First-principles data

Within DFT-r2SCAN, Os diffusion by exchange with a vacancy in Au (Fm3̄m, no. 225) (occupying the Au lattice site, associated with a missing Au atom) is found to have a Bader charge of Os (at the transition state) of 0.43 e, a magnetic moment of Os (at the transition state) of 2.13 μB, a relaxation volume (at the transition state) of -4.0 Å³ and a shortest Os-Au distance (at the transition state) of 2.68 Å.
Os diffusion by exchange with a vacancy in TaSi₂ (P6₂22, no. 180) (occupying the Ta lattice site, associated with a missing Ta atom) was studied in DFT-r2SCAN, where its Bader charge of Os (in the lowest state) equals -1.09 e, its magnetic moment of Os (in the lowest state) equals 0 μB, its relaxation volume (in the lowest state) equals -10.3 Å³, its shortest Os-Si distance (in the lowest state) equals 2.55 Å and its shortest Os-Ta distance (in the lowest state) equals 3.21 Å.
Within DFT-r2SCAN, Os migration by the interstitial mechanism in TaN (P-6m2) is found to have a Bader charge of Os (in the lowest state) of -0.63 e, a magnetic moment of Os (in the lowest state) of 0 μB, a relaxation volume (in the lowest state) of 25.9 Å³, a shortest Os-N distance (in the lowest state) of 1.92 Å and a shortest Os-Ta distance (in the lowest state) of 2.32 Å.
Within DFT-r2SCAN, Os diffusion by exchange with a vacancy in ScAl (Pm3̄m, no. 221) (occupying the Al lattice site, associated with a missing Al atom) is found to have a Bader charge of Os (at the transition state) of -3.79 e, a magnetic moment of Os (at the transition state) of 0 μB, a relaxation volume (at the transition state) of 0.5 Å³, a shortest Os-Al distance (at the transition state) of 2.52 Å and a shortest Os-Sc distance (at the transition state) of 2.73 Å.
Substitutional Os on the Pt site at the maximum of the generalized stacking fault energy (GSFE) curve for 1/6[112̄] slip on the (111) plane in Pt (Fm3̄m, no. 225) was studied in DFT-r2SCAN, where its Bader charge of Os (on the site nearest the fault plane) equals 0.52 e, its distance from Os to its nearest atom (on the site nearest the fault plane) equals 2.736 Å, its Bader charge of Os (far from the fault) equals 0.53 e, its distance from Os to its nearest atom (far from the fault) equals 2.742 Å and its relaxation volume (far from the fault) equals -1.4 Å³.
Osᵢ in WSi₂ (I4/mmm, no. 139) was studied in DFT-r2SCAN, where its Bader charge of Os equals -3.19 e, its magnetic moment of Os equals 0 μB, its relaxation volume equals 29.1 Å³, its shortest Os-Si distance equals 2.17 Å and its shortest Os-W distance equals 2.67 Å.